Calculated properties

compound	symmetry	theory	result
lead zinc indium chloride (PbZnInCl5)	C2/c, #15	r²SCAN+rVV10	barycentre of the filled part of the In 5s band referenced to the valence band edge Ev -1.61 eV; In 5p electron count per atom (filled states) 0.7; Cl 3p electron count per atom (filled states) 5.5; barycentre of the filled part of the Cl 3p band referenced to the valence band edge Ev -2.40 eV
Y4Sb2Te	I-42d, #122	r²SCAN+rVV10	4d-projected local density of states at the Fermi level per eV per yttrium atom 1.05; 5s-projected local density of states at the Fermi level per eV per antimony atom 0.006; 5p-projected local density of states at the Fermi level per eV per antimony atom 0.11; 5s-projected local density of states at the Fermi level per eV per tellurium atom 0.006; 5p-projected local density of states at the Fermi level per eV per tellurium atom 0.076